{"formula": "adsorbate-free Ge(100) with buckled Ge-Ge dimers in a p(2×2) arrangement", "case": "surface Ge atom (bonded to 3 Ge, and to Cl of the adsorbate; 0.5 Å below the adsorbate-free surface's top heavy atom; one of 2 alike) beside the adsorbed product of the step MoO2Cl* → MoO2* + Cl* (earlier: MoO2Cl2 dissociates at its bond to Cl), at a coverage of 0.78/nm²", "xc": "r2SCAN ΔSCF on r2SCAN+rVV10 geometries", "remark": "its lab check passed, but had no case like this; a 3p hole stands in for the 3d one; the product may have lower forms", "Ge 3d5/2 binding energy (referenced to the vacuum level of the adsorbate-free surface, calibrated to one measured line) [eV]": 34.32, "Ge 3d5/2 CLS relative to the substrate component [eV]": 0.52, "initial-state contribution to the Ge 3d5/2 core-level shift relative to the substrate peak [eV]": 0.30, "final-state (screening) contribution to the Ge 3d5/2 binding energy shift from the substrate line [eV]": 0.22}